First-principles data

| Compound | Symmetry | Method | Result |
|---|---|---|---|
| Ag2PtY8 | C2/m | r²SCAN | average net Bader charge per Y atom 1.12 e; average net Bader charge per Pt atom -3.43 e; average net Bader charge per Ag atom -2.77 e |
| LaNiPdZn | R3m | r²SCAN | average net Bader charge per La atom 1.46 e; average net Bader charge per Ni atom -0.56 e; average net Bader charge per Pd atom -0.93 e; average net Bader charge per Zn atom 0.03 e |
| Ga4Pd2RuY | R-3m | r²SCAN | average net Bader charge per Y atom 1.67 e; average net Bader charge per Ru atom -0.63 e; average net Bader charge per Pd atom -0.82 e; average net Bader charge per Ga atom 0.15 e |
| H4O12PbS3 | P-1 | r2SCAN+rVV10 | average net Bader charge per Pb atom 1.65 e; average net Bader charge per H atom 0.68 e; average net Bader charge per S atom 4.06 e; average net Bader charge per O atom -1.38 e |
| CNbTi2 | C2/m | r²SCAN | average net Bader charge per Ti atom 1.36 e; average net Bader charge per Nb atom -0.68 e; average net Bader charge per C atom -2.04 e |
| NiSb2Zn | P-3m1 | r²SCAN | average net Bader charge per Ni atom -0.25 e; average net Bader charge per Zn atom 0.29 e; average net Bader charge per Sb atom -0.02 e |
| GaSe5Y6 | C2/m | r²SCAN | average net Bader charge per Y atom 1.71 e; average net Bader charge per Ga atom -2.29 e; average net Bader charge per Se atom -1.59 e |
| CsI | Fm-3m | r2SCAN+rVV10 | average net Bader charge per Cs atom 0.82 e; average net Bader charge per I atom -0.82 e |
| Mg2Pt9Y | P4/mmm | r²SCAN | average net Bader charge per Y atom 1.79 e; average net Bader charge per Mg atom 1.66 e; average net Bader charge per Pt atom -0.57 e |
| ordered BiSb0.5As0.5 | R3m | r2SCAN+rVV10 | average net Bader charge per Bi atom 0.37 e; average net Bader charge per Sb atom -0.22 e; average net Bader charge per As atom -0.52 e |
| Br3K2Rb | Immm | r2SCAN+rVV10 | average net Bader charge per Rb atom 0.83 e; average net Bader charge per K atom 0.84 e; average net Bader charge per Br atom -0.84 e |
| Bi2Na3NpTe6 | C2/m | r2SCAN+rVV10 | average net Bader charge per Na atom 0.85 e; average net Bader charge per Bi atom 0.89 e; average net Bader charge per Np atom 1.68 e; average net Bader charge per Te atom -1.00 e |
| ZnGe12Si16P3 | P1 | r²SCAN | average net Bader charge per Zn atom 0.40 e; average net Bader charge per Ge atom -0.14 e; average net Bader charge per Si atom 0.25 e; average net Bader charge per P atom -0.90 e |
| Ag2Ge2Sm | I4/mmm | r²SCAN | average net Bader charge per Sm atom 1.59 e; average net Bader charge per Ag atom -0.24 e; average net Bader charge per Ge atom -0.55 e |
| Hf2InZn | I4/mmm | r²SCAN | average net Bader charge per Hf atom 0.86 e; average net Bader charge per Zn atom -0.76 e; average net Bader charge per In atom -0.96 e |
| V2CrPd6 | Fmmm | r²SCAN | average net Bader charge per V atom 1.08 e; average net Bader charge per Cr atom 0.81 e; average net Bader charge per Pd atom -0.49 e |